| formula | space group | system | functional | remark | result |
|---|---|---|---|---|---|
| bismuth nickel oxide BiNiO3 | Pm-3m | - | SCAN | - | DOS near E_F (about ±0.2 eV) 0.237 states/eV per atom |
| YbIn | Pm-3m | - | DFT-LDA | - | DOS near E_F (about ±0.2 eV) 1.419 states/eV per atom; average Fermi velocity 2.825 10⁵ m/s |
| TiMnS8 | P422 | - | DFT-LDA | - | DOS near E_F (about ±0.2 eV) 0.296 states/eV per atom; Voigt–Reuss–Hill shear modulus 51.63 GPa; isotropic Young's modulus in the Voigt–Reuss–Hill (VRH) scheme 128.7 GPa; elastic constant C11 190.1 GPa; elastic constant C12 53.82 GPa; elastic constant C13 21.91 GPa |
| Ag8Al intermetallic | I4/mmm | - | HSE | doubtful | DOS near E_F (about ±0.2 eV) 0.250 states/eV per atom |
| lead mercury sulfide Pb3HgS4 | P4/mmm | - | LDA (VWN) | - | DOS near E_F (about ±0.2 eV) 0.097 states/eV per atom |
| tin platinum telluride Sn2PtTe6 | P-3m1 | (10-10)-plane biaxial strain: -3.6% | DFT-LDA | - | DOS near E_F (about ±0.2 eV) 0.465 states/eV per atom |
| Ta3Zr2Fe2 intermetallic | C2/m | (001)-plane biaxial strain: +1.2% | vdW-DF2 | - | DOS near E_F (about ±0.2 eV) 0.977 states/eV per atom |
| Mg7Zn intermetallic | P-6m2 | uniaxial strain ∥ [1-100]: +1% | BEEF-vdW | doubtful | DOS near E_F (about ±0.2 eV) 0.338 states/eV per atom |